Computed values

Pd₅Y₂Si₂ (P4/mmm, tetragonal), Sn atom occupying a Si lattice site (Sn_Si), 1 of 8 replaced; HSEsol; N(E) within ~0.4 eV of EF: 0.264 states/eV per atom
Pd₃HfTe₇Se (P3m1, trigonal), Pt atom occupying a Pd lattice site (Pt_Pd) (site 3 of 3), 1 of 9 replaced; rVV10; N(E) within ~0.4 eV of EF: 0.475 states/eV per atom
KTiS2 (R3m), neutral S vacancy (site 2 of 2), 28-atom cell; HSE06; N(E) within ~0.4 eV of EF: 0.303 states/eV per atom
NiRhNb (Amm2, orthorhombic), Ti atom occupying a Nb lattice site (Ti_Nb) (next to 2 Nb, 4 Ni and 6 Rh), 25% Ti substitution; GGA-PBEsol; N(E) within ~0.4 eV of EF: 0.701 states/eV per atom
MoMgF₆ (P-31c, trigonal); GGA-PBEsol; N(E) within ~0.4 eV of EF: 0.511 states/eV per atom; spin polarization near EF: 99.99 %; maximum local spin moment: 1.246 Bohr magnetons
Cr₄Nb₄CN₃ (Amm2, orthorhombic); r²SCAN; N(E) within ~0.4 eV of EF: 0.382 states/eV per atom
B2 VRu (Pm-3m), Ge substituting for V, 1 in 16; GGA-PBEsol; N(E) within ~0.4 eV of EF: 1.430 states/eV per atom; spin polarization near EF: 4.64 %; net μ_spin per cell: 1.627 Bohr magnetons; maximum local spin moment: 0.408 Bohr magnetons
Sn₃AlAu₂Ag₁₀ (Pmm2, orthorhombic), short dopant–dopant distance; HSE06; N(E) within ~0.4 eV of EF: 0.238 states/eV per atom
Zr₆HfMg (P4/mmm, tetragonal); N12; N(E) within ~0.4 eV of EF: 1.241 states/eV per atom
Bi₃AuPd₁₂ (P4/mmm, tetragonal), Pt atom occupying a Pd lattice site (Pt_Pd) (site 2 of 5), 1 of 24 replaced; AM05; N(E) within ~0.4 eV of EF: 0.533 states/eV per atom
Pt5Ni3Si8 (Pm), neutral Si vacancy (site 6 of 8), 32-atom cell; optB88-vdW; N(E) within ~0.4 eV of EF: 0.269 states/eV per atom
GaPtCa (P-6m2, hexagonal); optB86b-vdW; N(E) within ~0.4 eV of EF: 0.551 states/eV per atom
Bi₂YLa (R-3m, rhombohedral); HSE06; N(E) within ~0.4 eV of EF: 0.106 states/eV per atom
HfNbCS (P-6m2), Ti substituting for Nb, 1 in 8; HSE06; N(E) within ~0.4 eV of EF: 0.275 states/eV per atom
AlIn₅N₄As₂ (P3m1, trigonal), Pb atom occupying an In lattice site (Pb_In) (site 1 of 5), 1 of 15 replaced; HSE06; N(E) within ~0.4 eV of EF: 0.109 states/eV per atom
Ni₉Mn₂Sb (P4/mmm, tetragonal), Sn atom occupying a Sb lattice site (Sn_Sb), 1 of 4 replaced; r²SCAN; N(E) within ~0.4 eV of EF: 0.590 states/eV per atom; spin polarization near EF: -28.58 %; net μ_spin per cell: 47.69 Bohr magnetons; maximum local spin moment: 3.647 Bohr magnetons